Simulation summary

fcc Cu Σ11 (332)[1-10] symmetric tilt GB with Ta at the boundary, GB solute coverage = 0.83 atoms nm⁻² | GGA-PBEsol (remark: the same calculation in r2SCAN missed its lab check) | segregation energy at the most favorable segregation site, referenced to the lowest-energy bulk Cu site (negative means segregation is favorable) -0.45 eV